First-principles data

PBEsol on HSE06 geometries gives a pair made of a magnesium-on-gallium substitution and an iron-on-gallium substitution (Mg_Ga–Fe_Ga) in wurtzite gallium nitride (charge 0, spin 2, about Cs symmetry, nucleus: N with 1 Fe at 1.93 Å and 3 Ga at 1.96 to 1.98 Å, 1.93 Å from the atom with the most spin) a ¹⁴N Fermi contact hyperfine constant of 4.78 MHz, a dipolar hyperfine coupling T of ¹⁴N (A∥ = A_iso + 2T) of 1.20 MHz and an atomic spin population (Voronoi partitioning) of 0.156 electrons.